antiferrodistortive strontium titanate, point defect v_Ti, net spin 0 μB at charge 0 and 1 μB at charge -1, in a metastable form at charge 0 by HISS (remark: a lower electronic state was found; one charge is never the lowest (negative U); depends on the cell's size; may include a distortion of the host itself; such barriers missed their lab check, and real ones can be far lower) → ΔE_b for electron capture, q = 0 (classical, from potential energy curves along the configuration coordinate) 1.04 eV, Marcus barrier for conduction-band electron capture by the 0 charge state 0.96 eV, classical activation energy for hole capture at charge -1, from the CC diagram 0.25 eV, Marcus hole-capture barrier, q = -1 0.24 eV
alpha-quartz GeO2 (space group P3121), Y on Ge's site, net spin 2 μB at charge +1 and 1 μB at charge 0 by DD-r²SCAN (remark: it has rearranged away from the named sites; the same atoms are lower as another defect; the spin is unsure; a real capture probably passes through an excited state; one vibration describes it poorly; from an extrapolated curve; such barriers missed their lab check, and real ones can be far lower) → classical activation energy for hole capture at charge 0, from the CC diagram 0.34 eV
gallium(III) arsenide, Tc on the Ga site, net magnetization 1 μB (q = +1), 0 μB (q = 0) by HISS (remark: such barriers missed their lab check, and real ones can be far lower) → classical activation energy for hole capture at charge 0, from the CC diagram 0.06 eV, Marcus hole-capture barrier, q = 0 0.05 eV
zincblende zinc selenide (space group F-43m), point defect As_Se, net spin 1 μB at charge 0 and 0 μB at charge -1 by hybrid DFT (HSE06) (remark: the carrier changes its orbital on the way; such barriers missed their lab check, and real ones can be far lower) → ΔE_b for electron capture, q = 0 (classical, from potential energy curves along the configuration coordinate) 0.72 eV, Marcus barrier for conduction-band electron capture by the 0 charge state 1.45 eV, Marcus hole-capture barrier, q = -1 0.03 eV